DFT results

Q: What does transition-state theory on HSE06-D3(BJ)//r2SCAN+rVV10 give for the reaction O-Y(C5H5)2* + O3 → O-Y(C5H5)(C5H5O3)* (oxidant's insertion; following O-H* + YCp3 → O-Y(C5H5)2* + CpH; the grafted Y is bonded to one O and one OH of the surface) on α-cristobalite SiO2(101) with 4.9 single Si-OH groups per nm² (lateral cell area of 1.63 nm²) (remark: not checked against measurements; one determinant describes ozone poorly)?
A: The log10(rate/s⁻¹) per free site from the gas at 1 Torr, 100 °C is 0.9, the log10(rate/s⁻¹) per free site from the gas at 1 Torr, 200 °C is 0.9, the log10(rate/s⁻¹) per free site from the gas at 1 Torr, 300 °C is 0.9 and the log10(rate/s⁻¹) per free site from the gas at 1 Torr, 400 °C is 1.0.